First-principles data

1. NH3(ads) → NH2(ads) + H(ads) on Mo(110) at a C6H6 precoverage of 1.7 nm⁻², 1.75 nm² cell: r²SCAN+rVV10//rev-vdW-DF2 (remark: the same calculation in rev-vdW-DF2 missed its lab check on clean surfaces' barriers; the clean surface's cell may differ in width) coverage-induced shift of the transition-state energy from its clean-surface value, both relative to the gas phase 0.18 eV
2. splitting of surface-bound N2H4 into surface-bound NH2NH and H on the ruthenium (0001) surface already carrying 1.3 ethylcyclopentadienyl ligands per square nanometer, 1.59 nm² cell: rev-vdW-DF2 (remark: this method missed its lab check on clean surfaces' barriers; the clean surface's cell may differ in width) coverage-induced shift of the transition-state energy from its clean-surface value, both relative to the gas phase 0.30 eV
3. conversion of Rh(CH2CHCH2)* to CH2CHCH2* and Rh* on the oxygen-covered (11.9 atoms/nm²) (111) face of rhodium, 1.01 nm² cell: rev-vdW-DF2 (remark: this method missed its lab check on clean surfaces' barriers; the barrier may be too high, as the path starts above the reactants' lowest state; the layer rearranges into a higher form than its reference, and a lower one may exist) coverage-induced shift of the transition-state energy from its clean-surface value, both relative to the gas phase 2.20 eV